According to r²SCAN, Ni3AlO6 [P-3m1] has an average interband ε_2 from 800 to 2500 nm of 4.5, an average C_abs/V of a small sphere in water (λ = 700–1350 nm) of 5.4 μm² per μm³ and an average C_abs/V of a small sphere in water (λ = 400–700 nm) of 13.0 μm² per μm³.

According to r²SCAN, FeCrTeO6 [P-42_1m] has a G-modulus of 106 GPa and a Young's modulus of 272 GPa.

According to r2SCAN+U, Cu2CdO4 [I4_1/a] has a cell volume per atom of 10.7 Å³ per atom.

At the r²SCAN level, CoFeS4 [P2_1/c] shows an absorption length at 30.4 nm (TDDFT) of 50.5 nm, an absorption length at 58.4 nm (TDDFT) of 7.1 nm, a TDDFT reflectance at 30.4 nm of 0.60 % and a TDDFT reflectance at 58.4 nm of 33.3 %.

At the Boltzmann equation in r2SCAN, with Bi's mass set to 121.8 level, Bi2Mg4O9 [P-3c1] (temperature: 300, grain: 20, mass of: Bi, mass: 121.8) shows an average lattice thermal conductivity at 300 K for a grain size of 20 nm (BTE, r2SCAN, atomic mass of one element modified) of 2.77 W/m·K.

At the r²SCAN level, ZnIn2SnAs4 (101) [I-42m] shows a specific surface energy of 0.69 J/m².

At the AMSET without the carriers' screening of phonons (r2SCAN's bands fitted to HSE06's, with spin-orbit coupling) level, MgZn2Se3 [Imm2] shows a relative contribution of polar optical phonons to electron scattering in the pure crystal at 900 K of 96 %, an AMSET n-type PF_best/PF_worst at 900 K and the optimal doping for the best axis of 1.1, a maximum n-type power factor along the best axis at 900 K (AMSET) of 4.9 μW/(cm K²), an electron conductivity σ_n at 900 K (10¹⁹ electrons/cm³, AMSET) of 84 S/cm and an electron mobility at n = 10¹⁹ cm⁻³ and 900 K (AMSET) of 53 cm2/V·s.

At the r²SCAN level, the (21-30) surface of SiP2O7 [P63/m] shows a specific surface energy of 1.12 J/m².

According to r2SCANh, Mg2ZrO4 [P4_122] (remark: without LO-TO splitting) has an ω_max(Γ) of 699 cm^-1.

At the r²SCAN level, wurtz-stannite Li2CdGeO4 shows an ε_∞ (r2SCAN) of 3.29.

At the r²SCAN level, HfZr3N4 [P-6m2] shows an incompressibility of 264 GPa.

At the Eliashberg theory (on r2SCAN's linear response, with PBEsol's spin-orbit correction) level, BiIn2Se4 [Imma] shows a clean-limit coherence length (r2SCAN, with any SOC correction) of 60 nm, a λ × mean-squared phonon energy from r2SCAN (SOC correction included, if any) of 111 meV² and a logarithmically averaged phonon energy ħω_log of 6.7 meV.

According to r²SCAN, Nb3Cu (001) [P4/nmm] has an E_vac − E_F of 4.63 eV.

According to Boltzmann equation in r2SCAN, RaMn2P2 [I4/mmm] has a coherence fraction κ_C/(κ_P + κ_C) at 300 K from r2SCAN BTE calculations of 1.08 % and a mean relative spectral width of the phonon modes at 300 K from Boltzmann transport theory at the r²SCAN level of 1.01 %.

At the r2SCAN with spin-orbit coupling level, SiNCl [Pca21] shows a r2SCAN spin splitting at the conduction band minimum of 0.000 meV, a r²SCAN linear spin-splitting constant α_CBM of 0.00 eV Å, a relative weight of the Rashba component in the r2SCAN conduction-band-edge spin texture of 0.00 % and a valley splitting at the valence band maximum (r2SCAN) of 0.000 meV.

At the phonons at Γ and the response to a field (r2SCAN) level, BaIn2Sb4 [Pnma] shows a static permittivity entered in the AMSET transport calculation of 34.3 and an effective polar phonon frequency in energy units of 14 meV.

According to r²SCAN, Al4GeO8 [C2/m] has a Debye velocity v_D of 5.75 km/s, a fastest elastic wave speed in any crystal direction of 10.61 km/s, a minimum sound velocity over all directions of 4.40 km/s, a polycrystalline specific acoustic impedance ρv_L of 36.5 MRayl and a Cahill–Watson–Pohl κ_L,min at T = 300 K of 1.61 W/m·K.

At the r2SCAN+U with independent particles and r2SCAN+U's gap, at long wavelengths level, Dy2VO5 [Pnma] (gap: own, wavelength: 589, thickness: 50) shows a static refractive index in the independent-particle approximation of 2.11 and a static birefringence Δn (IPA) of 0.055.

According to r2SCAN+U, calcium copper selenite [C2/c] has a phonon mean free path at 50% cumulative lattice thermal conductivity at 300 K (BTE, r2SCAN+U) of 14.1 nm and a four-phonon scattering fraction for heat-carrying modes at 300 K from the Boltzmann transport equation with r2SCAN+U of 7.9 %.

At the r²SCAN level, Fe2Co3Ge [P-3m1] shows a cell volume per atom of 11.6 Å³ per atom.

At the r²SCAN level, CdNpO4 [Cmmm] shows a cell volume per atom of 14.0 Å³ per atom.

At the HSE06 level, cubic lithium sulfide shows a calculated direct band gap of 5.39 eV.

At the r2SCANh level, Ag6(TeO6)(O2) [P-1] shows a net spin moment of 0.00 μB per atom.

According to r²SCAN, tetrasulfur tetranitride [I-42m] has a density of 1.88 g cm⁻³, an energy above the lowest-energy combination of other phases of 621 meV atom⁻¹ and a cohesive energy of the solid of 3.26 eV per atom. Measurements on S4N4 (monoclinic, P21/c) find a density of 2.24 g/cm³ (291 K).